{"compound": "tetragonal ordered Hf0.5Ti0.5Ge", "space_group": "P4/mmm", "method": "DFT (r2SCAN)", "formation enthalpy [eV per atom]": -0.59}
{"compound": "trigonal GaSbBP3", "space_group": "P3m1", "method": "LAK", "remark": "doubtful: it includes the strain energy of another functional's geometry", "formation enthalpy [eV per atom]": 0.12}
{"compound": "ZrCu", "space_group": "P4/nmm", "method": "DFT (LDA)", "formation enthalpy [eV per atom]": -0.15}
{"compound": "tetragonal Al2GaP2As", "space_group": "I-4m2", "method": "PBE+D3", "formation enthalpy [eV per atom]": -0.53}